DFT results

cyclo[C(C(C)(CH2))CCC(CH3)(O)CHCH] adsorbed on Ru(10-11)
functional: rev-vdW-DF2
total net Bader charge summed over the adsorbate atoms: -1.96 e
change in work function due to adsorption of one adsorbate per 1.59 nm²: -0.50 eV
maximum harmonic vibrational wavenumber of the adsorbate: 3025 cm-1

cyclo[C(CH3)CH2CH2CHCH] ring adsorbed on Si-terminated PtSi(011) (b < a < c setting)
functional: rev-vdW-DF2
total net Bader charge summed over the adsorbate atoms: -1.15 e
change in work function due to adsorption of one adsorbate per 1.58 nm²: -0.48 eV
maximum harmonic vibrational wavenumber of the adsorbate: 3000 cm-1

SiH3(NMe2) adsorbed on AlN(0001), with NH2 on three in four of the top Al atoms and NH3 on the rest, molecularly adsorbed at 1.00 per nm²
functional: r2SCAN+rVV10
remark: the slab has an unscreened polarization field
q_ads (Bader, net): 0.01 e
adsorption-induced vacuum level shift: -0.13 eV

Mo(CO)6 adsorbed on bare bixbyite Y2O3(111), coverage 0.52 per nm², intact
functional: r2SCAN+rVV10
q_ads (Bader, net): -0.36 e
adsorption-induced vacuum level shift: 0.31 eV

Ir(cyclo[CCHCHCHCH]) adsorbed at the (111) face of Ir
functional: rev-vdW-DF2
total net Bader charge summed over the adsorbate atoms: -0.18 e
change in work function due to adsorption of one adsorbate per 1.03 nm²: -1.09 eV
maximum harmonic vibrational wavenumber of the adsorbate: 3099 cm-1

Co2(CO)8 adsorbed on hydroxylated α-Al2O3(0001), with 15.3 bridging OH per nm², coverage 0.73 per nm², intact
functional: r2SCAN+rVV10
q_ads (Bader, net): -0.01 e
adsorption-induced vacuum level shift: -0.16 eV

TaCl5 on the bare Cu2O(111) surface, molecularly adsorbed at 0.81 per nm²
functional: r2SCAN+rVV10
remark: distant slab atoms move, so it may depend on the cell's size; the surface is metastable, as it has a lower form
q_ads (Bader, net): -0.20 e
adsorption-induced vacuum level shift: 0.19 eV

SOCl2 on the bare RuAl(110) surface, molecularly adsorbed at 1.00 per nm²
functional: r2SCAN+rVV10
remark: partly dissociated, with a bond stretched by over 18%; at best metastable, as a reacted form is lower in r2SCAN+rVV10
q_ads (Bader, net): -1.24 e
work function change upon adsorption: 0.37 eV